Simulation summary

Q: What does r²SCAN give for In2Al3AsSb4 (space group R3m) (lattice parameters set to In2Ga3AsSb4 values)?
A: The mean distance to the nearest neighbour is 2.635 Å and the mean distance from the Al site to its 4 nearest neighbours is 2.658 Å.

Q: What does r²SCAN give for Cd4MgS4Te (space group Imm2)?
A: The lowest optical phonon at the zone centre (negative if imaginary) is 30.61 cm⁻¹.

Task: estimate the SevenNet-0 (machine-learned potential) result for Ge6Si5C5 (space group Cm).
Answer: formation energy 0.4 eV per atom

Task: estimate the PBEsol result for Zn3HgSe4 (space group Pmm2) (Pm-type ordering).
Answer: volume 24 Å³ per atom